Crystal	System	Theory	Remark	Result
an extra Ar atom in amorphous TiN	in one cell, at the most stable site, with nearby atoms Ti 2.68, Ti 2.71, N 2.76, N 2.77, Ti 2.82, Ti 2.89, N 2.93, N 2.94, N 3.06, N 3.07, Ti 3.23, Ti 3.36, Ti 3.37 Å away, without zero-point energy	RPBE on rescaled r2SCAN geometries	not checked against measurements; a site's energy may be too low, if the glass itself settled; a most stable site has a host atom moved to another place, and a lower one may have been missed; a learned potential made the glass	E_sol at the most favorable site per atom, from gaseous Ar 3.26 eV
one additional N atom incorporated in an amorphous W2C matrix	one supercell, lowest-energy site, W at 2.05, 2.05, 2.06, 2.09 and 2.13 Å, without ZPE	r2SCAN	not checked against measurements; a learned potential made the glass	solution energy per atom at the most stable site relative to N2 gas -1.29 eV
one additional B atom incorporated in an amorphous TiN matrix	in one cell, at the most stable site, with nearby atoms N 1.48, Ti 2.23, Ti 2.43, Ti 2.44, Ti 2.48, Ti 2.58, Ti 2.63, Ti 2.67, Ti 2.83 Å away, without zero-point energy	r2SCAN	not checked against measurements; a learned potential made the glass	solution energy at the most stable site per atom, relative to α-rhombohedral B -0.38 eV
one additional C atom incorporated in an amorphous W36Si14N50 matrix	mean of the supercells, without zero-point correction	RPBE on rescaled r2SCAN geometries	not checked against measurements; a cell of the glass isn't fully settled; a most stable site has a host atom moved to another place, and a lower one may have been missed; the glass itself settled at a site, which makes this unsure; a learned potential made the glass	per-atom solution energy at the ground-state site, relative to diamond 0.02 eV